Task: estimate the r2SCAN result for Re8RuOs (C2).
Answer: bulk modulus 386 GPa

Task: estimate the r2SCAN+D4 result for trigonal Ta3NbTe8 (P-3m1, no. 164).
Answer: bulk modulus 31 GPa

Task: estimate the r2SCAN result for monoclinic Sc4HfTiN6 (C2, no. 5).
Answer: bulk modulus 236 GPa

Q: What does r2SCAN give for orthorhombic ScZrNi (Fmmm, no. 69)?
A: The bulk modulus is 101 GPa.

Q: What does r2SCAN+rVV10 give for monoclinic Ag2In2Te3Se (C2, no. 5)?
A: The bulk modulus is 46 GPa.

Q: What does r2SCAN give for monoclinic Y2Zr2N3 (C2/m, no. 12)?
A: The bulk modulus is 159 GPa.

Q: What does r2SCAN give for cubic Sc2RhIr (Fm-3m, no. 225)?
A: The bulk modulus is 166 GPa.

Q: What does r2SCAN+U give for tetragonal Zn4MoO5 (P42/mmc, no. 131)?
A: The bulk modulus is 146 GPa.

Q: What does r2SCAN give for monoclinic Be2AlSi3O5N3 (Pm, no. 6)?
A: The bulk modulus is 197 GPa.

Q: What does PBEsol give for MgTi2WN4 (P63/mmc)?
A: The bulk modulus is 265 GPa.

Task: estimate the r2SCAN result for cubic Y3MgC (Pm-3m, no. 221).
Answer: bulk modulus 70 GPa

Q: What does r2SCAN give for tetragonal Sc2FeC2 (I4/mmm, no. 139)?
A: The bulk modulus is 140 GPa.

Task: estimate the r2SCAN+U result for tetragonal Na2CeNiO4 (P4122, no. 91).
Answer: bulk modulus 100 GPa

Q: What does r2SCAN give for orthorhombic ScRhGe (Pnma, no. 62)?
A: The bulk modulus is 147 GPa.

Task: estimate the r2SCAN result for cubic YMgAu2 (Fm-3m, no. 225).
Answer: bulk modulus 93 GPa

Task: estimate the r2SCAN result for trigonal TaWC (P3m1, no. 156).
Answer: bulk modulus 300 GPa

Task: estimate the r2SCAN result for tetragonal Sc4TiN5 (I4/m, no. 87).
Answer: bulk modulus 229 GPa

Task: estimate the PBEsol result for trigonal In4S5 (P-3m1, no. 164).
Answer: bulk modulus 30 GPa

Task: estimate the r2SCAN+rVV10 result for orthorhombic La2SnS5 (Pbam, no. 55).
Answer: bulk modulus 82 GPa

Q: What does r2SCAN give for GeSi3C4 (I-42m)?
A: The bulk modulus is 218 GPa.

Task: estimate the r2SCAN result for PmCu2BS4 (I-42m).
Answer: bulk modulus 97 GPa

Q: What does r2SCAN give for HfTa5N3 (Cm)?
A: The bulk modulus is 283 GPa.

Task: estimate the r2SCAN+U+rVV10 result for rhombohedral Cr3VO6 (R3, no. 146).
Answer: bulk modulus 237 GPa

Task: estimate the r2SCAN result for LiBeSb (F-43m).
Answer: bulk modulus 58 GPa

Q: What does r2SCAN+rVV10 give for B2 ScCu (Pm-3m)?
A: The bulk modulus is 99 GPa.

Task: estimate the r2SCAN+U result for tetragonal Ni4VO5 (I4/m, no. 87).
Answer: bulk modulus 206 GPa

Task: estimate the r2SCAN result for cubic Ba16Ga8TaNb7O48 (Fm-3m, no. 225).
Answer: bulk modulus 170 GPa

Q: What does r2SCAN give for Pt3SnO8 (P2/m)?
A: The bulk modulus is 126 GPa.

Q: What does r2SCAN give for Li2Mg12ScAlO16 (R-3m)?
A: The bulk modulus is 159 GPa.

Task: estimate the r2SCAN+rVV10 result for orthorhombic zinc tin nitride (Pmc21, no. 26).
Answer: bulk modulus 157 GPa

Q: What does r2SCAN+rVV10 give for rhombohedral Sb2TeSe2 (R3m, no. 160)?
A: The bulk modulus is 34 GPa.

Q: What does r2SCAN give for trigonal Ta2Nb2V7Ge (P3m1, no. 156)?
A: The bulk modulus is 199 GPa.